Computed values

| Formula | System | Method | Remark | Result |
|---|---|---|---|---|
| non-crystalline ZrSiO4 | reaction Si-O + H2O → Si-OH + H-O of one molecule with one Si-O bond, at one 1.64 Å bond picked as typical, with the attacked Si bonded to 4 O, and the leaving O to 1 Si and 2 Zr at angles of 113° and 132° to the bond, before the molecule comes | r²SCAN+rVV10 | a learned potential made the glass | QTAIM charge of the attacked Si center 3.22 e; net Bader charge on the departing O -1.52 e |
| organosilicate glass (SiCOH) with two methyl groups to three Si (modelled as Si27C18O45H54) | reaction Si-O + HF → Si-F + H-O of one molecule with one Si-O bond, at one 1.64 Å bond picked for a low transition state, with the attacked Si bonded to 3 O and 1 C, and the leaving O to 2 Si at an angle of 127° to the bond, at the transition state | r²SCAN+rVV10 | the glass is a bond-switching model | QTAIM charge of the attacked Si center 3.13 e; net Bader charge on the departing O -1.57 e; Bader charge of the molecule-derived F -0.82 e; Bader charge on the transferred H atom 0.70 e |
| amorphous SiCN:H with a hydrogen content of 39 at.% (simulation cell Si36N22C28H54) | reaction Si-CH3 + HCl → Si-Cl + CH4 of one molecule with one Si-CH3 bond, product configuration for a single 1.87 Å bond chosen for a low saddle-point energy, initial neighbours 1 N and 3 C for the attacked Si, 3 H and 1 Si for the leaving C, angles to the bond at the latter 111°, 111° and 112° | r²SCAN+rVV10 | the glass is a bond-switching model | QTAIM charge of the attacked Si center 2.89 e; Bader charge of the molecule-derived Cl -0.78 e |
| non-crystalline Si3N4 | reaction Si-N + HF → Si-F + H-N of one molecule with one Si-N bond, in the absence of the molecule, at one typical unreacted 1.74 Å bond, where the Si to be attacked has 4 N ligands and the leaving N binds 3 Si at 109° and 130° to that bond | r²SCAN+rVV10 | a learned potential made the glass | QTAIM charge of the attacked Si center 3.10 e; net Bader charge on the departing N -2.32 e |
| amorphous Si44N62H26 (a model of SiN:H at 20 at.% H concentration) | reaction Si-N + H2 → Si-H + H-N of one molecule with one Si-N bond, product, from one representative scissile bond (1.8 Å) with the attacked Si centre bound to 4 N and the leaving-group N bound to 3 Si at 113° and 140° to the scissile bond | r²SCAN+rVV10 | the glass is a bond-switching model | QTAIM charge of the attacked Si center 2.98 e; net Bader charge on the departing N -1.99 e; q_Bader(attacking H of the molecule) -0.65 e; Bader charge on the transferred H atom 0.43 e |
| organosilicate glass (SiCOH) with CH2 as a quarter of its bridges (modelled as Si32C16O48H32) | reaction Si-C + H2O → Si-OH + H-C of one molecule with one Si-C bond, at one 1.86 Å bond picked for a low transition state, with the attacked Si bonded to 3 O and 1 C, and the leaving C to 2 H and 2 Si at angles of 110°, 110° and 112° to the bond, in the product | r²SCAN+rVV10 | the glass is a bond-switching model | QTAIM charge of the attacked Si center 3.25 e; net Bader charge on the departing C -0.77 e; Bader charge of the molecule-derived O -1.47 e; Bader charge on the transferred H atom 0.02 e |
| BSG oxide with a 4:15 B-to-Si atomic ratio (simulation cell Si30B8O72) | reaction Si-O + H2O → Si-OH + H-O of one molecule with one Si-O bond, one 1.63 Å bond taken as typical, in a 140° Si–O–Si linkage with 4 O on the attacked Si and 2 Si on the leaving-group O, on reaching the transition state | r²SCAN+rVV10 | the glass is a bond-switching model | QTAIM charge of the attacked Si center 3.26 e; net Bader charge on the departing O -1.54 e; Bader charge of the molecule-derived O -1.41 e; Bader charge on the transferred H atom 0.66 e |
| amorphous Si44O66 cell representing SiOₓ at x = 1.5 | reaction Si-Si + H2O → Si-OH + H-Si of one molecule with one Si-Si bond, at one 2.33 Å bond picked as typical, with the attacked Si bonded to 3 O and 1 Si, and the leaving Si to 1 O and 3 Si at angles of 104°, 108° and 114° to the bond, with the molecule beside it, before it reacts | r²SCAN+rVV10 | the glass is a bond-switching model | QTAIM charge of the attacked Si center 2.28 e; net Bader charge on the departing Si 1.14 e; Bader charge of the molecule-derived O -1.25 e; Bader charge on the transferred H atom 0.63 e |